{"compound": "Ni3NbCa2As4", "space_group": "No. 21", "system": "scandium-for-calcium substitution (Sc_Ca), 1 out of 6", "method": "r²SCAN", "lattice parameter a [Å]": 5.826, "length of lattice vector b [Å]": 5.830, "lattice parameter c [Å]": 10.04, "⟨d_NN⟩ (dopant site, 17-fold coordination) [Å]": 3.183, "ΔV/V (per-atom volumes) [%]": -1.056}